Simulation summary

Formula & Case & Method & Remark & Result \\
\hline
underdense amorphous InGaZnO4 of density 5.53 g/cm³ & O atom (neighbours Zn at 1.96 Å (which has 4 O), Zn at 1.98 Å (4 O), In at 2.06 Å (5 O)), pristine structure from quench run 5, 1 eV line broadening, absolute energy scale set by the measured peak of ZnO & r2SCAN with half a core hole & not checked against measurements; a learned potential made the glass & absolute height of the 1st of 3 peaks in the oxygen K-edge absorption spectrum 0.87 Mb; σ_abs at O K-edge peak 2 of 3 0.85 Mb; maximum cross-section of the 3rd of 3 peaks in the O K-edge absorption spectrum 0.82 Mb \\
amorphous In-Ga-Zn oxide (In:Ga:Zn = 2:3:1) & O atom (neighbours Ga at 1.86 Å (which has 4 O), In at 2.13 Å (5 O), In at 2.14 Å (6 O); 3.25 Å from the defect) at an O vacancy (charge +2; the missing O was bonded to 2 In and 1 Ga; nearest metals In at 2.1 Å, In at 2.4 Å, Ga at 2.8 Å, Ga at 3.1 Å and Zn at 3.3 Å), 1 eV broadening, energy scale calibrated to ZnO's measured peak & r2SCAN with half a core hole & not checked against measurements; a learned potential made the glass; includes a lasting rearrangement of the glass & absolute height of the 1st of 4 peaks in the oxygen K-edge absorption spectrum 0.91 Mb; σ_abs at O K-edge peak 2 of 4 0.92 Mb; maximum cross-section of the 3rd of 4 peaks in the O K-edge absorption spectrum 0.91 Mb; O K-edge NEXAFS peak height (absolute cross section, 4th of 4 peaks) 0.46 Mb \\
Ga-Zn-O in the amorphous phase (Ga:Zn at. ratio 2:1) & O atom (neighbours Ga at 1.83 Å (which has 4 O), Ga at 1.85 Å (4 O), Zn at 1.98 Å (4 O)), pristine structure from quench run 6, 1 eV line broadening, absolute energy scale set by the measured peak of ZnO & LAK with a full core hole on r2SCAN geometries & not checked against measurements; a learned potential made the glass & absolute height of the 1st of 3 peaks in the oxygen K-edge absorption spectrum 1.13 Mb; σ_abs at O K-edge peak 2 of 3 0.61 Mb; maximum cross-section of the 3rd of 3 peaks in the O K-edge absorption spectrum 0.47 Mb \\
amorphous InGaZnO_x (In/Ga/Zn molar ratio 1/4/1) & O atom (neighbours Zn at 1.91 Å (which has 4 O), In at 2.11 Å (5 O), In at 2.19 Å (6 O)), pristine structure from quench run 4, 1 eV line broadening, absolute energy scale set by the measured peak of ZnO & r2SCAN with a full core hole & not checked against measurements; a learned potential made the glass & absolute height of the 1st of 4 peaks in the oxygen K-edge absorption spectrum 1.17 Mb; σ_abs at O K-edge peak 2 of 4 0.66 Mb; maximum cross-section of the 3rd of 4 peaks in the O K-edge absorption spectrum 0.59 Mb; O K-edge NEXAFS peak height (absolute cross section, 4th of 4 peaks) 0.43 Mb \\